413 MAX phase AlTi4N3, +1% biaxial strain parallel to (10-10) | r²SCAN | lattice constant c 23.63 Å | density 4.735 g/cm³ | mean distance to the nearest neighbour 2.182 Å | shortest distance from N to its first shell of neighbours 2.066 Å | longest distance from N to its first shell of neighbours 2.145 Å | strain normal to the (10-10) plane -0.515 %; vs measured: unstrained AlTi4N3 (P63/mmc): density = 4.76 g/cm³; unstrained AlTi4N3 (hexagonal, P63/mmc): c = 23.372 Å